Calculated properties

Crystal & Symmetry & Method & Result \\
\hline
Ba3SiO5 & P-43m & HSE06 & calculated band gap 4.4 eV \\
Li3Nb4O8 & P2/m & r2SCAN & net magnetic moment 0.0 μB/atom \\
LaFeNi8Cu4 & I4/mcm & r2SCAN & volume 13 Å³/atom \\
sodium lithium nickel oxide (Na$_2$LiNi$_3$O$_8$) & No. 6 & r2SCAN+U & formation energy -1.1 eV/atom \\